Task: estimate the PW6B95-D3(BJ)//ωB97X-D3(BJ) result for the gas-phase protolysis SiCl(CH3)3 + CH3C(O)OH → Si(CH3)3(OC(CH3)(O)) + HCl (remark: the same calculation in ωB97M-V missed its lab check on activation energies).
Answer: enthalpy of activation at 298 K (singlet pathway, from separated reactants) 88.4 kJ/mol

Task: estimate the r2SCAN molecular dynamics result for the recoil ejection of Sn from the surface of bare SnO2(110) (rutile) (Sn sitting 1.59 Å below the top atom, 5-fold coordinated to substrate O, one run after a 16.08 eV kick straight out along the normal, lateral cell area 1.29 nm², 0 K).
Answer: potential energy gain after 10.17 fs 1.36 eV, potential energy gain after 21.6 fs 3.18 eV, potential energy gain after 33.82 fs 4.39 eV, potential energy gain after 44.66 fs 5.17 eV, potential energy gain after 58.66 fs 6.77 eV and potential energy gain after 71.81 fs 8.52 eV

Task: estimate the LAK on r2SCAN geometries result for an O atom (bonded to 3 In; 3.35 Å from the defect) at interstitial H (charge +1; as a hydroxyl; nearest metals In at 2.5 Å, Ga at 2.6 Å, Zn at 2.6 Å, In at 2.6 Å and In at 2.7 Å) in amorphous indium gallium zinc oxide with an atomic ratio of In:Ga:Zn = 3:1:1 (remark: such values missed their lab check; a learned potential made the glass).
Answer: ¹⁷O QCC (C_Q) 4.04 MHz

Task: estimate the LAK with a full core hole on r2SCAN geometries result for an O atom (neighbours Ga at 1.81 Å (which has 4 O), Zn at 1.93 Å (4 O), Zn at 1.93 Å (4 O)) in amorphous Ga-Zn oxide (Ga:Zn = 2:1) (defect-free, quenched sample 6, 1 eV broadening, energy scale calibrated to ZnO's measured peak) (remark: such values missed their lab check; a learned potential made the glass).
Answer: E_onset (O K-edge, σ = 0.25 Mb) 532.10 eV, absorption-weighted mean photon energy ⟨E⟩ at the O K edge from 528 to 548 eV 538.46 eV and photon energy hν of the single maximum in the O K-edge photoabsorption cross-section 534.8 eV

Q: What does binary-encounter-Bethe (BEB) theory on G0W0 levels//ωB97X-D3(BJ) give for gaseous Zn(OtBu) (name: (tert-butoxo)zinc) (remark: not checked against measurements)?
A: The total electron impact ionisation cross-section at 10 eV is 0.261 Å², the total electron impact ionisation cross-section at 12 eV is 0.849 Å², the total electron impact ionisation cross-section at 15 eV is 2.48 Å², the total electron impact ionisation cross-section at 20 eV is 5.99 Å², the total electron impact ionisation cross-section at 30 eV is 11.1 Å² and the total electron impact ionisation cross-section at 50 eV is 15.5 Å².

Task: estimate the rev-vdW-DF2 result for the reaction SiH(CH3)3* → SiH(CH3)2* + CH3* on Mo(110) precovered with 2.9 (CH3)3CN per nm² (1.75 nm² cell) (remark: this method missed its lab check on clean surfaces' barriers; only an estimate, as no saddle converged).
Answer: activation energy from the adsorbed reactant 0.98 eV and transition-state energy referenced to the vapor-phase reactant 0.60 eV

Task: estimate the PBEsol on r2SCAN+rVV10 geometries result for a shorted capacitor of polar (Pca21) ZrO2 (111) between Ru(0001) electrodes (6 cation planes thick, hcp Ru strained to fit the film, abrupt single-domain model, polarization counted from cubic fluorite, with 1/2 O removed for each outermost cation at its top interface, at the bottom electrode) (remark: the same calculation in r2SCAN+rVV10 missed its lab check; includes any change in the interface's bonding).
Answer: change in electron Schottky barrier height on polarization reversal (P away from minus toward the electrode) -0.24 eV

Task: estimate the hybrid DFT (HSE06) result for an Ag_i center in monoclinic Al7GaN8 (Cm) (atomically ordered alloy) (remark: a lower state may be missing; this method missed its lab check).
Answer: highest thermodynamically stable charge state 2 e and lowest stable defect charge state -1 e

Q: What does DFT (r2SCAN) give for cubic BAs (F-43m) (relaxed (111)[11-2] shear, constant hydrostatic P = 4 GPa, stress and strain measured from the pressurized state)?
A: The lowest vibrational frequency of a small supercell strained 35% in shear (rigid translations removed, imaginary shown as negative) is 3.96 THz.

Q: What does r2SCAN on r2SCAN+rVV10 geometries give for a surface Hf atom (bonded to 6 O, and to Se of the adsorbate; 1.3 Å below the adsorbate-free surface's top heavy atom; one of 2 alike) beside reacted H2Se (split into HSe (on Hf) and H (on O)) on HfO2(-111) (monoclinic, clean surface) (coverage 0.76 × 10¹⁴ cm⁻²) (remark: other products may be lower)?
A: The net Bader charge of the hafnium atom in the ground state is 2.58 e, the Bader charge of Hf with the core hole (hole charge included) is 2.65 e and the spread of the Hf 4f7/2 initial-state shifts across like atoms (highest minus lowest) is 0.07 eV.

Q: What does HSE06+D3(BJ) give for the oxygen vacancy near the interface between amorphous Al2O3 and SnO(001) (d = 0.8 Å from interface 2 into a-Al2O3, local coordination 2 × Al) (remark: one site in one model)?
A: The net magnetic moment (spin only) in charge state 0 is 0.00 μB and the shortest Al-Al distance across the vacancy in charge state 0 is 2.73 Å.

Q: What does DFT (r2SCAN) give for As substituting for Si at the coincidence interface of tetragonal MoSi2(110) with Ru(0001) (Si-site substitution 1.2 Å from the interfacial plane, one impurity atom per 1.24 nm², supercell of 7:19 surface unit cells, 4.2° in-plane rotation, 1.6% and 1.3% strain applied to Ru) (remark: not checked against measurements; an idealized interface, with no sites tried inside the Ru)?
A: The E_seg relative to a substitutional site in bulk MoSi2 (negative if bound) is -0.37 eV.